Computed values

Task: estimate the RPBE on rescaled rev-vdW-DF2 geometries result for the Pd_Co defect 0.7 Å beneath the Si-terminated (111) surface of CoSi2 (remark: the same calculation in rev-vdW-DF2 missed its lab check on pure metals; the thin clean slab is slightly more stable with its upper planes slid).
Answer: formation energy of substitutional Pd on the Co site, referenced to solid Pd and ferromagnetic solid Co 0.07 eV and ΔE_seg (this site minus the equivalent site at 3.8 Å depth) -0.56 eV

Task: estimate the r2SCAN on HSE06 geometries result for the complex formed by Y on the Zr site and Mg on the Zr site in baddeleyite (zirconia) (charge 0, spin 1/2, about C1 symmetry, nucleus: O with 3 Zr at 2.06 to 2.16 Å, 3.33 Å from the atom with the most spin) (remark: in a test radical the isotropic part was over 25% off the all-electron value).
Answer: Fermi contact hyperfine coupling a_iso of ¹⁷O -18.3 MHz and electron–nuclear dipolar coupling constant T for ¹⁷O (A∥ = A_iso + 2T) -15.1 MHz

Q: What does ωB97X-D3(BJ) give for gaseous Ti(OMe)4(SMe2)⁺ (doublet, cation of: (dimethyl sulfide)tetramethoxotitanium)?
A: The zero-point vibrational energy is 6.692 eV.

Task: estimate the r2SCAN with half a core hole result for an O atom (neighbours Ga at 1.83 Å (which has 4 O), Ga at 1.84 Å (4 O), In at 2.27 Å (6 O)) in amorphous In-Ga-Zn oxide (In:Ga:Zn = 2:2:1) (defect-free, quenched sample 8, 1 eV broadening, energy scale calibrated to ZnO's measured peak) (remark: not checked against measurements; a learned potential made the glass).
Answer: oxygen K-edge photoabsorption cross section at peak 1 of 4 0.69 Mb, O K-edge XAS peak cross-section (peak 2 of 4) 0.96 Mb, O K-edge XANES peak cross-section (peak 3 of 4) 1.14 Mb and photoabsorption cross-section σ at O K-edge peak 4 of 4 0.53 Mb

Q: What does DFT (r2SCAN) give for Mo (bcc) sigma-5 (210)[001] symmetric tilt boundary containing Cr (solute swapped for a Mo atom 0.3 Å from the plane of the boundary, one per 0.89 nm² of boundary area) (remark: this method missed its lab check)?
A: The segregation energy relative to a substitutional site in bulk Mo (negative = favorable segregation) is -0.48 eV.

Q: What does ωB97M-V//ωB97X-D3(BJ) give for the reaction of gaseous Ta((CH3)3CN)(N(CH3)2)3 and SiHCl3 to Ta((CH3)3CN)(N(CH3)2)2(SiCl3) plus HN(CH3)2 (remark: not checked against measurements)?
A: The heat of reaction ΔH at 298 K is 45.8 kJ mol⁻¹, the reaction Gibbs energy Δ_rG at 100 °C and 1 bar is 38.6 kJ mol⁻¹, the reaction Gibbs energy Δ_rG at 200 °C and 1 bar is 37.7 kJ mol⁻¹, the reaction Gibbs energy Δ_rG at 300 °C and 1 bar is 37.1 kJ mol⁻¹ and the reaction Gibbs energy Δ_rG at 400 °C and 1 bar is 36.7 kJ mol⁻¹.

Q: What does r2SCAN on HSE06 geometries give for Fe on Ga's site next to S on N's site in wurtzite GaN (P63mc) (charge +1, spin 5/2, about C3v symmetry, nucleus: N with 1 Fe at 1.93 Å and 3 Ga at 1.94 to 1.96 Å, 1.93 Å from the atom with the most spin, mean of 3 alike) (remark: in a test radical the isotropic part was over 25% off the all-electron value)?
A: The ¹⁴N isotropic hyperfine coupling constant is 5.26 MHz and the ¹⁴N anisotropic hyperfine constant b (A∥ = a + 2b) is 0.92 MHz.

Q: What does ωB97X-D3(BJ) give for the prereaction complex for gas-phase formation of BBr2PH2 and HBr from BBr3 and PH3 by protonolysis (singlet state)?
A: The interatomic distance R(B-Br) for the bond cleaved during the reaction is 1.98 Å, the Mayer bond order of the B–Br bond broken in the reaction is 1.17, the interatomic distance R(H-P) for the bond cleaved during the reaction is 1.40 Å, the Mayer bond order of the H–P bond broken in the reaction is 0.94, the B–P distance (bond formed in the reaction) is 1.94 Å and the boron-phosphorus bond order from Mayer analysis for the bond that the reaction forms is 0.88.

Q: What does HSE06 on r2SCAN geometries give for an O atom (bonded to 3 In and 1 Ga; 2.57 Å from the defect) at an O vacancy holding two H (charge +2; as one H on metal and a hydroxyl; the missing O was bonded to 2 In and 2 Ga; nearest metals Ga at 1.8 Å, In at 2.4 Å, Ga at 2.4 Å, In at 2.4 Å and Ga at 3.4 Å) in a-In-Ga-O (cation ratio In:Ga = 3:1) (remark: such values missed their lab check; a learned potential made the glass)?
A: The C_Q (e²qQ/h) of ¹⁷O is -4.18 MHz.

Task: estimate the transition-state theory on RPBE-D3(0) on r2SCAN+rVV10 geometries result for one Si atom on free-standing graphene with a single C vacancy whose 3 rim atoms are replaced by N (remark: not checked against measurements; only between two bound sites, not for getting free; leaving the opening costs more; rough, by a factor of ten or more; no tunnelling).
Answer: decimal logarithm of the 25 °C crossing rate in s⁻¹ over the through-sheet barrier from the as-landed state -51.5 and decimal logarithm of the 400 °C crossing rate in s⁻¹ over the through-sheet barrier from the as-landed state -15.8

Task: estimate the r2SCAN ΔSCF on r2SCAN+rVV10 geometries result for a surface Co atom (bonded to 9 Co, and to C of the adsorbate; 0.1 Å above the adsorbate-free surface's top heavy atom; one of 3 alike) beside the adsorbed product of the step Mo(CO)6 → Mo(CO)5* + CO* on pristine Co(0001) (adsorption density 1.19 nm⁻²) (remark: its lab check passed, but had no case like this; its calibration, in a metal, may not carry over; the product may have lower forms; about the mean of a spin-split line).
Answer: Co 2p3/2 core-level binding energy relative to E_F (calibrated against one experimental peak) 778.31 eV

Task: estimate the HSE06 ΔSCF on r2SCAN+rVV10 geometries result for an F atom (bonded to 2 Hf of the surface; F-surface Hf 2.08 to 2.16 Å) of reacted hexafluorobutadiene (split into C4F4 (on Hf and O) and 2 × F (on Hf)) on bare monoclinic HfO2(001) (coverage 0.95 per nm²) (remark: its lab check passed, but had no case like this; the surface is metastable, as it has a lower form; other products may be lower).
Answer: F 1s core-level binding energy (CLBE, from the surface's pre-adsorption vacuum level, aligned to one measured peak) 690.18 eV

Task: estimate the CCSD(T)//ωB97X-D3(BJ) result for gaseous FeI2(CO)2 (name: dicarbonyldiiodoiron) (remark: not checked against measurements; a ground state's spin is unsure; probably a little low, as the bonds to iodine come out too short).
Answer: vertical electron affinity (VEA) 2.22 eV

Task: estimate the harmonic transition-state theory on rev-vdW-DF2 result for the CH3OH* → CH2OH* + H* step on the (0001) facet of Ru precovered with 1.3 COD per nm² (1.59 nm² cell, cod: 1,5-cyclooctadiene) (remark: this method missed its lab check on clean surfaces' barriers; any barrier to entering the layer is left out).
Answer: log10 of the unblocked reaction probability per gas-surface encounter at 300 °C (no blocking by the layer) -4.4

Q: What does r2SCAN+rVV10//rev-vdW-DF2 give for Ti(N(CH3)2)2Cl2 adsorbed on Si-terminated C54-TiSi2(111) precovered with 5.1 I per nm² (1.36 nm² surface supercell) (remark: the same calculation in rev-vdW-DF2 missed its lab check on clean surfaces; it binds differently on the clean surface)?
A: The weakening of adsorption relative to the clean surface (positive if weaker) is 1.17 eV.

Task: estimate the HSE06 on r2SCAN geometries result for an O atom (bonded to 2 Ga and 2 Zn; 3.90 Å from the defect) at an O vacancy (charge 0; the missing O was bonded to 2 In and 1 Zn; nearest metals In at 1.9 Å, Zn at 2.3 Å, Zn at 2.6 Å, In at 2.7 Å and Zn at 3.2 Å) in a-In–Ga–Zn–O with cation ratio In:Ga:Zn = 2:1:2 (remark: such values missed their lab check; a learned potential made the glass; it may ionize in a larger cell).
Answer: C_Q (e²qQ/h) of ¹⁷O 1.81 MHz

Q: What does rev-vdW-DF2 give for the band of the rock of CH3 bonded to Si (mixed with the antisymmetric Si-C stretch of CH3 bonded to Si; the 3rd highest in wavenumber of 3 such; 2 modes per cell) at the reacting site after the step SiMe3(NMe2) → SiMe3* + NMe2* on bare β-Ga2O3(010) (1.4 nm² cell) (remark: such values missed their lab check in r2SCAN+rVV10; the product may have lower forms)?
A: The intensity-weighted average harmonic wavenumber is 669 cm^-1.

Q: What does DD-PBE0 on HSE06 geometries give for the complex formed by P on the Si site and La on the Hf site in zircon-type hafnium silicate (charge +1, spin 1/2, about C2v symmetry, nucleus: P with 4 O at 1.53 to 1.54 Å, part of the defect, 5.31 Å from the atom with the most spin) (remark: the isotropic part lacks core polarization)?
A: The isotropic component of the phosphorus-31 hyperfine tensor is -0.13 MHz and the axial hyperfine parameter b of phosphorus-31 (with A∥ = a + 2b) is -0.19 MHz.

Task: estimate the RPBE//r2SCAN+rVV10 result for the etch step (*O)2SiF2 + COF2(g) → (*O)SiF3 + *OCOF (COF2 breaking the Si-O back bond; once the site has reacted with 1 HF) on amorphous SiO2 with 4.1 × 10¹⁴ F atoms/cm² (Si site with initial bond lengths Si-F 1.56, 1.57 Å and Si-O 1.60, 1.60 Å, breaking the 1.60 Å bond, 1.45 nm² cell) (remark: not checked against measurements; one patch of a glass that a learned potential made; one site of one small amorphous model; the surface is metastable, as it has a lower form).
Answer: reactant adsorption energy (negative if bound) 0.26 eV, reaction energy from separated reactants to product 0.25 eV and reaction energy at the most favourable site found (product relative to separated reactants) -0.04 eV

Task: estimate the DFT-PBEsol result for Mg substituting for Cu at the Σ5 (310)[001] symmetric tilt grain boundary in fcc Cu (one Mg atom per 0.20 nm² of boundary, pulled along its normal at 0 K with the lateral lattice held, 40-site bicrystal 3.6 Å across at its narrowest with boundaries 12 Å apart) (remark: not checked against measurements).
Answer: theoretical tensile strength change compared with the solute-free boundary -12.6 %

Task: estimate the r2SCAN+rVV10 result for a shorted capacitor of wurtzite Al0.67Sc0.33N (0001) between Mo(110) electrodes (8 cation planes thick, ordered alloy with zigzag chains of the rarer cation, at -2% biaxial strain, bcc Mo strained to fit the film, abrupt single-domain model, at the interface that the polarization points away from) (remark: not checked against measurements; the electrode is strained by up to 6.3%).
Answer: 2D density of Sc(film)···Mo(electrode) close contacts 16.3 per nm², minimum distance between Sc in the film and Mo in the electrode 2.76 Å and ⟨d⟩ of Sc(film)–Mo(electrode) contacts 3.30 Å

Task: estimate the hybrid DFT (HSE06) result for an In vacancy close to the interface between HfO2 and the In-terminated InAs(001) surface (6.7 Å into the InAs from interface 2, the lower cation-terminated (001) face of InAs against HfO2, at a site bonded to 4 As) (remark: one site in one model; one charge is only metastable; the defect moves or rebonds away from this site; this method missed its lab check).
Answer: trap energy E_T − E_V for the +2/+1 transition, with respect to the a-HfO2 valence band 1.76 eV, E_C − E_t (+2/+1, a-HfO2) 3.79 eV, (+1/0) charge transition level above the VBM of InAs 0.82 eV, E_c − E(+1/0), InAs -0.58 eV, trap energy E_T − E_V for the +1/0 transition, with respect to the a-HfO2 valence band 2.90 eV and E_C − E_t (+1/0, a-HfO2) 2.65 eV

Task: estimate the r2SCAN with half a core hole result for an O atom (neighbours Zn at 1.95 Å (which has 4 O), In at 2.10 Å (5 O), In at 2.20 Å (5 O), In at 2.37 Å (6 O); 1.8 Å from the defect) at an O vacancy (charge +2; the missing O was bonded to 2 In and 2 Zn; nearest metals Zn at 1.8 Å, Zn at 2.0 Å, In at 2.4 Å, In at 2.4 Å and Ga at 3.1 Å) in a-In–Ga–Zn–O with cation ratio In:Ga:Zn = 5:1:3 (spectral broadening 1 eV, measured ZnO peak used as the energy calibration standard) (remark: such values missed their lab check; a learned potential made the glass; includes a lasting rearrangement of the glass).
Answer: O K-edge absorption threshold (taken at a cross-section of 0.25 Mb) 531.26 eV, centroid energy of the O K-edge absorption spectrum between 528 and 548 eV 538.45 eV, O K-edge XANES peak energy (peak 1 of 3) 532.8 eV, energy of the 2nd of 3 peaks in the O K-edge XANES 538.0 eV and position of the 3rd of 3 oxygen K-edge X-ray absorption peaks 545.3 eV

Task: estimate the r2SCAN molecular dynamics result for one impact of a neutral 25 eV Cl atom on bare amorphous InGaZnO4 (incident along the normal, on a line that passes 0.86 Å from O 2.0 Å below the top and 1.02 Å from Zn 2.0 Å below the top, slab at 0 K, depths below the host's highest atom, negative above it) (remark: one trajectory, not a mean; a learned potential made the glass).
Answer: potential energy gained by the system at time 0.8 fs -0.19 eV, potential energy gained by the system at time 6.1 fs -0.38 eV, potential energy gained by the system at time 11.5 fs -0.75 eV, potential energy gained by the system at time 16.8 fs -0.28 eV, potential energy gained by the system at time 22.5 fs 7.49 eV and potential energy gained by the system at time 25.6 fs 12.25 eV

Task: estimate the r2SCAN ΔSCF on r2SCAN+rVV10 geometries result for a surface Zn atom (bonded to 4 O; 1.3 Å below the adsorbate-free surface's top heavy atom) beside intact adsorbed trisilylamine on (0001) face of wurtzite-structure ZnO after hydroxylation, carrying 5.6 OH bridges per nm² (adsorption density 0.92 nm⁻²) (remark: its lab check passed, but had no case like this; the slab has an unscreened polarization field; the slab's own field lowers the top's lines by roughly 0.2 eV against the substrate's; its calibration, in a metal, may not carry over; at best metastable, as a reacted form is lower; a bond of the surface opens).
Answer: Zn 2p3/2 core-level binding energy (CLBE, from the surface's pre-adsorption vacuum level, aligned to one measured peak) 1024.32 eV

Task: estimate the PBEsol on r2SCAN+rVV10 geometries result for a shorted capacitor of tetragonal (P4mm) PbZr0.5Ti0.5O3 (001) between Pd(001) electrodes (16 cation planes thick, ending in (Zr,Ti)O2 below and PbO above, ordered alloy, fcc Pd strained to fit the film, single domain, at the top electrode) (remark: the same calculation in r2SCAN+rVV10 missed its lab check; sensitive to the k-mesh; sensitive to spin; an interface reacted; includes any change in the interface's bonding).
Answer: Δφ_Bn on switching P from pointing toward the electrode to pointing away from it -0.25 eV

Task: estimate the r2SCAN ΔSCF on r2SCAN+rVV10 geometries result for a C atom (in C2H3O2; bonded to 2 O and C) of reacted acetic acid (split into C2H3O2 (on Si) and H (on N)) on a-Si3N4 terminated by F (4.3 nm⁻²) and NH (4.3 nm⁻²) (adsorption density 0.86 nm⁻²) (remark: not checked against measurements; one small patch, and a learned potential made the glass; the surface is metastable, as it has a lower form; other products may be lower).
Answer: initial-state C 1s CLS vs. C with 2 O and one C as nearest neighbors in AcOH vapor 0.47 eV

Q: What does PBEsol on r2SCAN+rVV10 geometries give for a wurtzite ZnO(0001) capacitor with shorted NiAl(110) electrodes (8 cation layers thick, CsCl-type NiAl strained to match the film, abrupt interfaces, single domain) (remark: not checked against measurements; carriers spilled into the film in r2SCAN+rVV10, so barriers and fields reflect a pinned band edge, not the interface)?
A: The E_z in the film (+z along the out-of-plane polarization) is 4.9 MV/cm.

Q: What does LAK give for interstitial H in a stack of amorphous SiO2 between TaN(001) electrodes with 4.0 more O per nm² (3.2 Å inside the electrode from interface 1, 8.0×10¹³ per cm²) (remark: one site in one model; only its sign was checked against measurements)?
A: The Δφ_bn (positive if EWF rises) is -0.08 eV.

Q: What does rev-vdW-DF2 give for HCN* dissociation into CH* and N* on Si-terminated NbSi2(10-12) with 3.9 preadsorbed Cl atoms per nm² (1.53 nm² surface supercell) (remark: this method missed its lab check on clean surfaces' barriers; the barrier may be far too high, as the path may not begin at the reactant's lowest pose)?
A: The activation barrier relative to the adsorbed reactant is 1.18 eV, the reverse barrier referenced to the products adsorbed separately is 2.20 eV and the TS energy shift, covered minus clean surface, gas-referenced is 0.30 eV.

Task: estimate the r2SCAN on r2SCAN+rVV10 geometries result for a free-standing ZrO2 slab (parent phase: monoclinic P21/c, orientation: (111), cation layers: 6) (bare, doped with 1 La for Zr and 1 interstitial H per 49 Å² cell, dopants in the middle layers) (remark: not checked against measurements).
Answer: E_sol (from H2O and hexagonal La2O3, releasing m-ZrO2) 0.765 eV per La and doping-induced change in vacuum-level offset (absolute value) 0.04 eV

Q: What does RPBE on r2SCAN geometries give for the recoil ejection of F from the surface of F/W(110) at a coverage of 4.7 atoms/nm² (fluorine at a depth of 0.12 Å from the slab's highest atom, attached through 3 F–W bonds, recoiling perpendicularly outward, 0 K, 0.85 nm² cell) (remark: the same calculation in r2SCAN missed its lab check on differences between elements' cohesive energies)?
A: The unrelaxed removal energy of neutral F (all atoms fixed) is 4.70 eV.